r2SCAN run on double perovskite Ca2ScSbO6(10-1) surface finished: surface formation energy = 1.47 J/m^2
r2SCAN run on Na2Mg3Pb2 (space group Pmma) finished: theoretical density = 4.43 g/cm³, energy above the convex hull of competing phases = 88 meV atom⁻¹, E_coh = 1.98 eV per atom, density of states at the Fermi energy = 0.12 per eV per atom
r2SCAN run on tetragonal Fe2Pt5Al (space group P4/mmm) finished: average volume per atom = 14.4 Å^3/atom
r2SCAN run on tetragonal Ga2O3(110) surface (space group I4/m) finished: IP = 7.26 eV
r2SCAN run on rhombohedral Sr7Ru2O12 (space group R32) finished: modulus of elasticity in shear = 52 GPa, Young's modulus E = 134 GPa
r2SCAN+rVV10 run on monoclinic YRhOsS5 (space group C2/m) finished: average volume per atom = 17.2 Å^3/atom
r2SCAN run on monoclinic Li5MgMn2N3S (space group Pc) finished: theoretical density = 2.90 g/cm³, energy above the convex hull of competing phases = 91 meV atom⁻¹, E_coh = 3.56 eV per atom
r2SCAN+rVV10 run on trigonal Al3SbO6 (space group P-31m) finished: average volume per atom = 11.2 Å^3/atom
r2SCAN run on orthorhombic YTiN2 (space group Pnma) finished: ΔEf = -1.87 eV per atom
r2SCAN run on tetragonal Pb2OsO4 (space group P42/mbc) finished: net spin moment = 0.00 Bohr magnetons per atom
r2SCAN+rVV10 run on orthorhombic Ga2SiTe5 (space group Cmc21) finished: ΔEf = -0.25 eV per atom
PBEsol+DMFT at 600 K with a fixed double counting run on monoclinic Nb4Fe5Ge3 (space group C2/m), double counting: fixed, bands: pbesol, kelvin: 600 finished: share of the density of states projected onto magnetic ions at the poorer gap edge in dynamical mean-field theory (0 if there is no gap or a wide band sets it) = 0.00 %
r2SCAN run on Ca3ScMoO6 (space group R-3c) finished: bulk modulus B0 = 120 GPa
r2SCAN run on trigonal NbN2 (space group P-3m1) finished: ΔEf = -0.63 eV per atom
r2SCAN+rVV10 run on triclinic Hg3As4O12Br2 (space group P-1) finished: bulk modulus B0 = 43 GPa
r2SCAN+rVV10 run on hexagonal Fe3GeTe2 (space group P63/mmc) finished: ΔEf = -0.08 eV per atom
HSE06 run on tetragonal BaCu2O3 (space group I41/amd) finished: calculated lowest direct bandgap = 2.76 eV, theoretical density = 5.99 g/cm³, energy above the convex hull of competing phases = 46 meV atom⁻¹
r2SCAN run on rock-salt VH(311) surface finished: surface formation energy = 2.02 J/m^2
r2SCAN+rVV10 run on tetragonal LiAgTe (space group I-4c2), no spin finished: average volume per atom = 22.0 Å^3/atom
r2SCAN+U+rVV10 run on triclinic Pb4Fe3ScO4(BO3)4 (space group P-1), H_i defect finished: binding energy (BE) of one additional H atom = -0.10 eV, volume occupied by a single inserted H atom = 7.1 Å3, change in total magnetic moment of the cell on adding one H atom = -1 Bohr magnetons
r2SCAN run on ReB2-type MnB2(11-22) surface finished: work function = 3.62 eV; vs experiment: MnB2 (P6/mmm): work function 4.14 eV (thermionic emission)
r2SCAN run on orthorhombic Sc3B (space group Cmcm) finished: theoretical density = 3.14 g/cm³, energy above the convex hull of competing phases = 110 meV atom⁻¹, E_coh = 4.80 eV per atom, density of states at the Fermi energy = 0.86 per eV per atom
r2SCAN run on cubic RhSCl (space group F-43m) finished: net spin moment = 0.00 Bohr magnetons per atom
r2SCAN run on orthorhombic La2MgO4 (space group Pnma) finished: ΔEf = -3.29 eV per atom